| Compound | Symmetry | Theory | Result |
|---|---|---|---|
| H1 K1 O3 Se1 | P-1 | r2SCAN | K 3p electron count per atom (filled states) 6.0; occupied K 3p band centre relative to the VBM -11.45 eV; H 1s electron count per atom (filled states) 0.4; occupied H 1s band centre relative to the VBM -6.61 eV; Se 4p electron count per atom (filled states) 2.2; occupied Se 4p band centre relative to the VBM -4.60 eV |
| Ga2 Pd1 Rh1 Sc4 | R-3m | r2SCAN | Sc 3d electron count per atom (filled states) 1.8; occupied Sc 3d band centre relative to E_F -2.17 eV; Rh 4d electron count per atom (filled states) 8.3; occupied Rh 4d band centre relative to E_F -2.74 eV; Pd 4d electron count per atom (filled states) 9.2; occupied Pd 4d band centre relative to E_F -3.55 eV |
| Au8 Ga2 Mg1 | P-1 | r2SCAN | Au 5d electron count per atom (filled states) 9.7; occupied Au 5d band centre relative to E_F -4.75 eV; Ga 4s electron count per atom (filled states) 1.4; occupied Ga 4s band centre relative to E_F -7.01 eV; Ga 4p electron count per atom (filled states) 2.6; occupied Ga 4p band centre relative to E_F -4.22 eV |
| Ag1 Ba2 Bi3 | Pmm2 | r2SCAN+rVV10 | Ba 5p electron count per atom (filled states) 6.0; occupied Ba 5p band centre relative to E_F -14.34 eV; Ag 4d electron count per atom (filled states) 9.9; occupied Ag 4d band centre relative to E_F -5.18 eV; Bi 6s electron count per atom (filled states) 1.9; occupied Bi 6s band centre relative to E_F -10.95 eV |